Computed values

We ran LAK on γ-Si3N4 in Fd-3m (remark: doubtful: it includes the strain energy of another functional's geometry) and found that its total energy with respect to the I-43d structure is 124.0 meV atom⁻¹.